Relaxed structures from a DFT study of the etch step *WO + *O → WO2(g) (the W is an adatom, and takes O from the terrace) on W(110) with 3.5 O per nm² on its terrace

They can include metastable forms and reference structures, such as a clean host or a free molecule. Learned potentials proposed many of the starting structures, and made any amorphous part.

A molecule (2 O and 1 W atoms), relaxed in r2SCAN+rVV10:
3
pbc="F F F"
W -0.645 -0.139 0.117
O 0.068 1.39 0.116
O 0.576 -1.25 -0.234
